Simulation summary

crystal & space group & case & theory & remark & result \\
\hline
MoRh2Al & P4/mmm & neutral Mo vacancy, 32-atom cell, from the pure elements & r2SCAN & - & ΔE_f 3.0 eV \\
Y3GeTe2 & No. 71 & (100) surface, 6.3 Å film & LDA & - & work function φ 3.6 eV \\
MgLa2Pd3As4 & No. 115 & Ca_Mg center, 1 in 4 & PBEsol & - & density of states N(E) averaged over approximately E_F ± 0.4 eV 0.345 states/eV per atom \\
Zr4NbC4 & - & thin film exposing the (001) face, about 9 Å thick (on the ordered crystal's own axes), with B for the outermost C & PBEsol & - & density of states N(E) averaged over approximately E_F ± 0.2 eV 0.508 states/eV per atom \\
UBi2O6 & P-3m1 & (11-20) surface, 7.7 Å film & r2SCAN+D4 & - & ionization potential (IP) 5.5 eV \\
Ga2Se3 (gallium(III) selenide) & No. 12 & freestanding sheet, 1 layer & r2SCAN+D3(BJ) & - & cleaving energy 0.3 J m-2 \\
TaNbC2 & No. 141 & (101) surface, 4.0 Å film & r2SCAN & - & density of states N(E) averaged over approximately E_F ± 0.2 eV 0.325 states/eV per atom \\
VCl3 (vanadium(III) chloride) & No. 12 & freestanding sheet, 1 layer & HSE06+D3(BJ) & - & maximum spin magnetic moment on a single atom 1.845 μB \\
A15 V3Al & - & Ir_Al center, 1 in 8 & PBEsol & - & lattice constant a 4.745 angstrom; mean dopant–neighbour distance over the 12 closest atoms 2.644 angstrom; atomic volume change ΔΩ/Ω_0 -0.462 % \\
Fe5As & No. 65 & (010) surface, 11.8 Å film & PBEsol & - & density of states N(E) averaged over approximately E_F ± 0.2 eV 0.973 states/eV per atom; spin polarization near the Fermi level -10.29 %; maximum spin magnetic moment on a single atom 2.622 μB \\
MgLaSn & P4/nmm & (100) surface, 13.8 Å film & PBEsol & - & specific surface energy 1.0 J m-2 \\
ZrPt6Ag & No. 123 & - & r2SCAN & - & density of states N(E) averaged over approximately E_F ± 0.4 eV 0.748 states/eV per atom \\
ZnPo & F-43m & (110) surface, 6.7 Å film & r2SCAN & - & specific surface energy 0.3 J m-2 \\
InGa2Al2Sb5 & No. 8 & - & r2SCAN+SOC & - & computed electronic band gap 0.7 eV \\
SnZrNb2S8 & P3m1 & Pb substituting for Sn, 1 in 4 & r2SCAN+rVV10+SOC & doubtful: it includes the strain energy of another functional's geometry & energy of substitution 1.7 eV \\
Hf2Ti3Ge4 & No. 14 & (010) surface, 3.4 Å film & HISS & doubtful: it includes the strain energy of another functional's geometry & specific surface energy 2.3 J m-2 \\